Calculations on NH2 adsorbed on Rh(211) precovered with 1.7 (EtCp) per nm² (1.78 nm² cell) with RPBE//rev-vdW-DF2 (remark: the same calculation in rev-vdW-DF2 missed its lab check on clean surfaces; the clean surface's cell may differ in width) yield a ΔΔE_ads vs. clean surface (positive = weaker binding) of 0.10 eV.

With r2SCAN+rVV10//rev-vdW-DF2, we obtain for HCOO adsorbed on the (10-15) surface of ruthenium precovered with 1.2 dmpd per nm² (1.69 nm² cell, dmpd: 2,4-dimethylpentadienyl) (remark: the same calculation in rev-vdW-DF2 missed its lab check on clean surfaces; the clean surface's cell may differ in width) a ΔΔE_ads vs. clean surface (positive = weaker binding) of 0.14 eV.